Relaxed structures from a DFT study of interstitial Li at the Si core of the 30° Shockley partial in SiC (F-43m)

They can include metastable forms and reference structures, such as a clean host or a free molecule. Learned potentials proposed many of the starting structures, and made any amorphous part.

The defect in the dipole's cell (C288LiSi288, charge +3), relaxed in r2SCAN:
577
Lattice="16.4965 -15.1155 0.7512 15.6266 15.1155 -0.6638 0 0 12.3218" pbc="T T T"
C 9.608 7.226 -0.27
Si 20.334 5.359 -0.156
C 20.322 7.23 -0.168
Si 11.405 7.846 -0.191
Si 22.09 7.867 -0.227
C 11.421 9.751 -0.176
Si 13.272 2.824 -0.086
Si 18.609 2.838 -0.064
C 13.224 4.71 -0.139
C 18.573 4.716 -0.115
Si 15.002 5.338 -0.117
C 14.986 7.225 -0.132
Si 16.766 7.853 -0.126
C 16.77 9.738 -0.106
Si 13.222 10.368 -0.115
Si 18.549 10.365 -0.124
C 18.567 12.249 -0.075
C 13.262 12.267 -0.053
Si 11.669 0.3 0.045
Si 16.935 0.314 0.044
C 16.856 2.198 -0.044
Si 15.07 12.898 -0.029
C 9.976 -0.362 0.118
C 15.18 -0.319 0.058
C 13.504 -2.834 0.169
Si 9.99 -2.249 0.23
Si 20.618 -2.2 0.199
C 22.517 -5.339 0.323
C 24.314 -2.775 0.346
Si 8.254 -4.81 0.366
Si 24.312 -4.717 0.394
C 8.274 -2.992 0.36
C 6.464 -5.39 0.452
Si 4.707 -2.232 0.546
Si 26.207 -2.235 0.663
C 4.733 -0.337 0.655
Si 3.048 0.319 0.738
C 31.665 -0.32 0.826
C 26.253 -0.282 0.925
Si 29.92 0.327 0.878
C 3.235 2.21 0.91
Si 5.06 2.817 0.973
Si 26.529 2.931 1.141
C 5.098 4.711 1.059
C 26.548 4.784 1.169
Si 6.904 5.31 1.192
Si 8.708 7.857 1.245
C 7.368 -0.501 1.258
C 8.786 2.144 1.319
C 24.75 2.391 1.278
C 10.526 4.7 1.331
Si 22.989 5.407 1.297
C 22.985 7.263 1.297
Si 10.566 2.806 1.388
Si 21.256 2.865 1.428
C 15.905 4.712 1.433
C 21.236 4.736 1.376
Si 12.314 5.33 1.383
Si 17.674 5.345 1.424
C 12.304 7.225 1.363
C 17.658 7.226 1.41
Si 14.093 7.85 1.404
Si 19.43 7.857 1.383
C 14.104 9.744 1.425
C 19.43 9.734 1.399
Si 15.894 10.37 1.443
C 23.124 -0.294 1.533
C 14.184 2.196 1.48
C 19.516 2.207 1.483
Si 15.949 2.828 1.483
C 15.931 12.262 1.5
Si 17.722 12.896 1.491
C 12.53 -0.324 1.624
C 17.848 -0.318 1.601
Si 9.002 0.268 1.573
Si 14.282 0.311 1.591
Si 19.588 0.326 1.582
C 14.393 -12.899 1.682
Si 16.189 -12.268 1.664
C 16.229 -10.38 1.728
Si 18.02 -9.755 1.741
Si 16.22 -4.718 1.743
C 16.176 -2.833 1.695
Si 12.611 -2.207 1.71
Si 17.938 -2.205 1.695
Si 24.741 0.626 1.713
Si 12.698 -9.72 1.778
C 18.032 -7.864 1.766
C 12.693 -7.848 1.796
Si 14.469 -7.224 1.766
Si 19.819 -7.245 1.804
C 14.448 -5.344 1.755
C 19.812 -5.348 1.786
Si 10.89 -4.727 1.817
Si 21.594 -4.727 1.838
C 10.858 -2.849 1.782
C 21.557 -2.824 1.777
Si 7.359 -2.301 1.841
Si 23.325 -2.195 1.838
C 23.415 -7.89 1.922
Si 9.137 -7.235 1.897
C 9.126 -5.374 1.909
C 25.221 -5.334 1.968
Si 5.576 -4.759 2.008
C 5.589 -2.891 2.036
Si 27.032 -4.749 2.111
Si 5.797 0.274 2.112
C 27.079 -2.842 2.192
Si 28.901 -2.22 2.254
C 2.184 -0.325 2.268
Si 0.443 0.319 2.314
C 29.02 -0.321 2.394
Si 27.308 0.339 2.493
C 5.988 2.152 2.504
C 27.375 2.232 2.638
Si 25.665 5.409 2.734
Si 7.817 2.74 2.782
C 7.813 4.661 2.769
C 23.877 4.823 2.828
Si 9.607 5.312 2.844
C 9.609 7.224 2.81
Si 23.882 2.99 2.854
C 13.22 4.707 2.942
Si 20.337 5.363 2.923
C 14.987 7.226 2.948
C 20.324 7.236 2.913
Si 11.406 7.843 2.891
Si 22.093 7.879 2.856
C 11.423 9.745 2.908
C 11.485 2.183 2.971
C 16.86 2.2 3.037
C 22.171 2.233 2.962
Si 13.265 2.819 2.997
Si 18.613 2.839 3.016
C 18.576 4.719 2.965
Si 15.001 5.337 2.964
Si 16.768 7.854 2.954
C 16.776 9.743 2.974
Si 13.222 10.365 2.968
Si 18.558 10.371 2.956
C 13.264 12.263 3.035
C 18.598 12.261 3.004
C 15.199 -0.319 3.139
C 20.504 -0.308 3.145
Si 11.586 0.303 3.138
Si 16.947 0.316 3.127
Si 22.224 0.349 3.082
Si 15.067 12.897 3.056
C 17.057 -12.903 3.193
Si 13.538 -12.253 3.245
Si 18.859 -12.275 3.208
C 13.515 -2.837 3.249
Si 15.273 -2.203 3.223
C 9.793 -0.342 3.218
C 13.568 -10.37 3.299
C 18.905 -10.384 3.282
Si 20.703 -9.768 3.339
Si 15.353 -9.742 3.278
C 15.357 -7.857 3.301
Si 11.807 -7.222 3.35
Si 17.138 -7.233 3.303
C 11.789 -5.351 3.342
C 17.123 -5.345 3.291
Si 13.555 -4.717 3.296
Si 18.901 -4.723 3.31
C 18.859 -2.831 3.258
Si 9.945 -2.216 3.315
Si 20.624 -2.199 3.281
C 10.034 -7.854 3.411
C 20.722 -7.867 3.357
Si 22.516 -7.251 3.435
C 22.523 -5.333 3.403
C 24.334 -2.753 3.424
C 6.456 -5.369 3.535
Si 8.219 -4.727 3.453
Si 24.317 -4.699 3.475
C 8.18 -2.814 3.452
Si 4.768 -2.241 3.622
Si 26.184 -2.195 3.724
C 4.944 -0.349 3.712
Si 3.146 0.304 3.802
C 31.657 -0.322 3.916
C 26.424 -0.315 4.024
Si 29.925 0.325 3.966
Si 24.789 0.549 4.035
C 3.258 2.198 3.984
Si 5.074 2.807 4.046
C 5.104 4.707 4.132
Si 26.551 2.927 4.219
C 26.556 4.783 4.249
Si 6.906 5.31 4.269
Si 8.708 7.858 4.323
C 8.752 2.125 4.418
C 24.788 2.366 4.365
C 10.518 4.69 4.413
Si 22.988 5.414 4.383
C 12.303 7.22 4.445
C 22.984 7.267 4.382
Si 10.552 2.792 4.475
Si 21.259 2.867 4.499
C 15.905 4.712 4.513
C 21.237 4.739 4.457
Si 12.31 5.325 4.465
Si 17.674 5.345 4.504
C 17.657 7.225 4.491
Si 14.092 7.847 4.485
Si 19.429 7.856 4.464
C 14.105 9.741 4.507
C 19.427 9.732 4.483
Si 15.895 10.369 4.523
C 14.185 2.196 4.557
C 19.52 2.209 4.564
Si 15.95 2.829 4.562
C 15.934 12.261 4.578
Si 17.725 12.897 4.565
Si 16.189 -12.265 4.745
C 12.537 -0.326 4.672
C 17.856 -0.316 4.689
C 23.217 -0.268 4.656
Si 14.285 0.311 4.653
Si 19.6 0.329 4.665
C 14.397 -12.898 4.762
C 16.231 -10.377 4.808
Si 18.021 -9.75 4.822
C 18.034 -7.859 4.847
Si 14.471 -7.223 4.847
C 14.45 -5.342 4.838
Si 16.222 -4.716 4.824
C 10.858 -2.854 4.837
C 16.179 -2.83 4.778
Si 12.611 -2.209 4.777
Si 17.943 -2.203 4.777
Si 8.93 0.261 4.825
Si 12.704 -9.719 4.857
C 12.696 -7.847 4.879
Si 19.822 -7.239 4.884
C 19.818 -5.341 4.867
Si 10.891 -4.729 4.884
Si 21.603 -4.715 4.915
C 21.58 -2.809 4.854
Si 23.363 -2.159 4.892
C 23.416 -7.89 5
Si 9.138 -7.235 4.959
C 9.127 -5.376 4.955
C 25.22 -5.335 5.047
Si 5.573 -4.763 5.102
C 5.576 -2.899 5.149
Si 7.337 -2.293 5.103
Si 27.029 -4.745 5.189
C 27.067 -2.843 5.262
Si 28.892 -2.218 5.336
C 2.198 -0.323 5.317
Si 0.453 0.318 5.375
Si 5.72 0.29 5.366
C 29.029 -0.319 5.494
Si 27.313 0.349 5.546
C 5.955 2.177 5.603
C 7.34 -0.488 5.683
C 27.394 2.234 5.718
Si 25.665 5.41 5.808
Si 7.798 2.754 5.873
Si 23.889 2.947 5.894
C 7.808 4.669 5.85
C 23.887 4.793 5.904
Si 9.605 5.313 5.924
C 9.609 7.224 5.889
Si 22.089 7.871 5.938
C 11.501 2.185 6.049
C 22.17 2.246 6.042
C 13.224 4.71 6.022
C 18.574 4.717 6.046
Si 15.002 5.338 6.044
Si 20.334 5.36 6.003
C 14.986 7.225 6.03
C 20.322 7.231 5.994
Si 11.405 7.844 5.971
Si 16.766 7.853 6.035
C 11.422 9.746 5.988
Si 13.222 10.365 6.049
Si 18.549 10.365 6.038
Si 22.256 0.382 6.133
C 16.857 2.199 6.117
Si 13.271 2.825 6.075
Si 18.61 2.839 6.094
C 16.771 9.738 6.056
C 18.568 12.249 6.087
C 13.264 12.262 6.116
Si 15.071 12.897 6.137
C 15.184 -0.317 6.221
C 20.539 -0.304 6.229
Si 11.669 0.301 6.206
Si 16.94 0.316 6.207
C 17.061 -12.903 6.269
Si 13.549 -12.251 6.325
Si 18.864 -12.276 6.284
C 13.505 -2.832 6.33
C 18.869 -2.826 6.338
Si 15.267 -2.202 6.303
C 9.976 -0.362 6.279
C 13.573 -10.369 6.38
C 18.907 -10.384 6.357
Si 20.705 -9.772 6.416
Si 15.356 -9.741 6.359
C 15.359 -7.856 6.382
C 20.723 -7.87 6.437
Si 11.803 -7.219 6.429
Si 17.141 -7.231 6.384
C 11.78 -5.345 6.423
C 17.127 -5.343 6.372
Si 13.55 -4.714 6.376
Si 18.905 -4.72 6.389
Si 9.99 -2.249 6.392
Si 20.639 -2.198 6.353
C 10.026 -7.844 6.49
Si 22.516 -7.254 6.514
C 22.521 -5.336 6.483
Si 8.253 -4.808 6.528
C 8.274 -2.991 6.522
C 24.326 -2.763 6.499
C 6.463 -5.387 6.617
Si 24.314 -4.705 6.55
Si 4.707 -2.232 6.708
Si 26.159 -2.212 6.779
C 4.733 -0.337 6.818
Si 3.048 0.319 6.902
C 26.326 -0.301 7.024
C 31.678 -0.321 7
Si 29.937 0.324 7.042
C 3.235 2.21 7.072
Si 5.059 2.817 7.135
C 5.097 4.711 7.22
Si 26.56 2.92 7.277
C 26.55 4.772 7.323
C 7.368 -0.5 7.42
Si 24.772 0.525 7.359
C 24.782 2.318 7.426
Si 6.904 5.309 7.353
Si 8.708 7.853 7.402
C 8.786 2.144 7.48
Si 10.566 2.806 7.548
C 10.526 4.699 7.492
C 21.236 4.738 7.537
Si 12.313 5.33 7.545
Si 22.99 5.403 7.455
C 12.304 7.224 7.526
C 22.985 7.259 7.462
Si 19.429 7.858 7.544
C 14.183 2.196 7.64
C 19.518 2.208 7.642
Si 15.948 2.829 7.643
Si 21.253 2.869 7.577
C 15.904 4.712 7.593
Si 17.673 5.345 7.584
C 17.657 7.226 7.571
Si 14.093 7.849 7.566
C 14.104 9.742 7.589
C 19.43 9.734 7.561
Si 15.894 10.369 7.605
Si 9.001 0.269 7.734
Si 19.603 0.329 7.74
C 15.931 12.26 7.664
Si 17.722 12.895 7.654
C 14.403 -12.899 7.846
Si 16.195 -12.267 7.827
C 12.529 -0.324 7.785
C 17.86 -0.316 7.763
C 23.216 -0.283 7.78
Si 14.281 0.311 7.751
C 16.232 -10.379 7.889
Si 18.022 -9.754 7.902
Si 12.703 -9.723 7.934
C 18.034 -7.862 7.927
Si 14.47 -7.224 7.926
C 14.449 -5.343 7.915
C 19.816 -5.344 7.947
Si 16.222 -4.717 7.902
C 10.857 -2.85 7.943
C 16.178 -2.831 7.854
C 21.576 -2.815 7.935
Si 12.611 -2.207 7.87
Si 17.942 -2.203 7.852
C 12.693 -7.851 7.956
Si 19.821 -7.243 7.964
Si 10.889 -4.728 7.977
Si 21.6 -4.724 7.994
Si 7.359 -2.3 8.002
Si 23.359 -2.194 7.969
C 23.415 -7.892 8.082
Si 9.137 -7.236 8.058
C 9.126 -5.375 8.071
C 25.219 -5.342 8.124
Si 5.575 -4.758 8.171
C 5.589 -2.89 8.198
Si 27.024 -4.743 8.264
C 27.053 -2.831 8.332
Si 5.797 0.274 8.274
Si 28.881 -2.221 8.409
C 2.185 -0.325 8.435
Si 0.443 0.318 8.481
C 28.995 -0.319 8.554
Si 27.289 0.365 8.617
C 5.988 2.152 8.666
C 27.38 2.239 8.796
Si 7.817 2.739 8.943
C 7.813 4.66 8.93
Si 25.668 5.398 8.887
Si 23.865 2.949 8.98
C 23.887 4.785 8.976
Si 9.607 5.311 9.005
C 9.608 7.224 8.971
Si 22.092 7.877 9.016
C 11.484 2.183 9.132
C 22.157 2.237 9.122
C 13.22 4.707 9.103
C 18.574 4.719 9.125
Si 15 5.336 9.125
Si 20.334 5.363 9.083
C 14.987 7.225 9.11
C 20.323 7.236 9.073
Si 11.404 7.845 9.051
Si 16.767 7.854 9.115
C 16.776 9.742 9.135
C 11.418 9.751 9.066
Si 13.219 10.367 9.128
Si 18.558 10.37 9.118
Si 22.223 0.376 9.243
C 16.858 2.199 9.196
Si 13.265 2.819 9.158
Si 18.609 2.84 9.174
C 13.254 12.266 9.192
C 18.599 12.26 9.166
Si 15.06 12.897 9.215
C 15.197 -0.319 9.297
C 20.52 -0.312 9.311
Si 11.586 0.302 9.298
Si 16.944 0.315 9.283
C 17.057 -12.903 9.358
Si 18.859 -12.276 9.371
Si 13.547 -12.249 9.404
C 18.904 -10.385 9.444
Si 15.354 -9.742 9.439
C 13.514 -2.838 9.409
C 18.857 -2.831 9.416
Si 15.272 -2.204 9.382
Si 20.619 -2.206 9.427
C 9.792 -0.342 9.379
C 13.568 -10.369 9.46
Si 20.702 -9.77 9.5
C 15.356 -7.858 9.462
C 20.719 -7.871 9.519
Si 11.806 -7.227 9.509
Si 17.138 -7.234 9.464
C 11.787 -5.355 9.502
C 17.122 -5.345 9.452
Si 13.554 -4.719 9.456
Si 18.899 -4.725 9.469
Si 9.945 -2.216 9.476
C 10.033 -7.864 9.569
Si 22.513 -7.259 9.595
C 22.516 -5.343 9.564
Si 8.218 -4.728 9.614
Si 24.312 -4.727 9.628
C 8.18 -2.815 9.613
C 24.317 -2.79 9.569
C 6.456 -5.37 9.696
Si 4.768 -2.24 9.783
Si 26.148 -2.219 9.859
C 4.945 -0.349 9.874
Si 3.147 0.303 9.964
C 26.288 -0.3 10.093
C 31.637 -0.321 10.079
Si 29.899 0.328 10.126
C 3.259 2.197 10.146
Si 5.074 2.806 10.208
C 5.103 4.706 10.293
Si 24.737 0.557 10.384
Si 26.551 2.924 10.368
C 26.546 4.774 10.408
Si 6.906 5.307 10.43
C 24.767 2.334 10.503
Si 22.988 5.4 10.537
C 22.985 7.257 10.535
Si 8.708 7.854 10.485
C 8.752 2.125 10.579
Si 10.553 2.792 10.636
C 10.518 4.691 10.575
C 21.233 4.737 10.615
Si 12.31 5.325 10.626
C 12.302 7.222 10.605
Si 14.092 7.848 10.645
Si 19.429 7.856 10.625
C 19.428 9.731 10.644
C 14.185 2.195 10.718
C 19.511 2.206 10.722
Si 15.949 2.828 10.722
Si 21.246 2.87 10.665
C 15.905 4.711 10.673
Si 17.673 5.344 10.665
C 17.657 7.225 10.652
C 14.104 9.742 10.666
Si 15.894 10.369 10.683
C 15.932 12.261 10.736
Si 17.724 12.897 10.724
C 12.536 -0.327 10.832
C 17.846 -0.319 10.841
C 23.2 -0.297 10.848
Si 14.284 0.31 10.812
Si 19.583 0.326 10.824
C 14.387 -12.898 10.928
Si 16.186 -12.266 10.908
C 16.175 -2.833 10.938
Si 12.611 -2.21 10.937
Si 17.937 -2.205 10.936
C 16.227 -10.379 10.97
Si 18.018 -9.753 10.983
Si 12.7 -9.723 11.018
C 12.691 -7.851 11.039
C 18.029 -7.863 11.008
Si 14.468 -7.226 11.008
Si 19.817 -7.247 11.045
C 19.808 -5.351 11.028
C 14.447 -5.345 10.998
Si 10.89 -4.732 11.044
Si 16.219 -4.719 10.985
C 10.858 -2.856 10.998
C 21.542 -2.833 11.01
Si 23.3 -2.253 10.998
Si 8.93 0.261 10.986
Si 9.137 -7.24 11.118
C 9.127 -5.38 11.115
Si 21.588 -4.74 11.076
C 23.415 -7.892 11.162
C 25.217 -5.338 11.208
Si 5.573 -4.763 11.262
Si 27.024 -4.743 11.346
C 5.577 -2.899 11.31
Si 7.337 -2.294 11.263
C 27.054 -2.825 11.415
Si 28.88 -2.216 11.49
C 2.194 -0.323 11.476
Si 0.446 0.318 11.533
Si 5.721 0.29 11.527
C 28.96 -0.312 11.643
C 7.341 -0.488 11.844
Si 27.238 0.376 11.756
C 5.956 2.177 11.764
C 27.362 2.245 11.887
Si 7.798 2.754 12.035
C 7.808 4.669 12.012
Si 25.659 5.406 11.974
Si 23.864 2.939 12.088
C 23.88 4.787 12.055
Si 9.605 5.313 12.086
C 11.502 2.185 12.21
C 22.149 2.235 12.197
Si 22.195 0.375 12.334
C 17.058 -12.904 12.43
Si 18.862 -12.277 12.445
Li 24.42 -0.821 12.391
C 20.494 -0.31 12.375
Si 13.535 -12.25 12.489
C 13.565 -10.371 12.542
C 18.905 -10.386 12.518
Si 15.351 -9.743 12.521
C 15.355 -7.859 12.543
Si 17.137 -7.235 12.545
C 17.122 -5.347 12.533
Si 13.549 -4.716 12.537
C 18.857 -2.833 12.499
Si 15.265 -2.203 12.464
Si 20.704 -9.774 12.577
C 20.721 -7.872 12.598
Si 11.801 -7.221 12.591
C 11.778 -5.347 12.584
Si 18.898 -4.726 12.552
C 10.024 -7.847 12.65
Si 22.514 -7.258 12.676
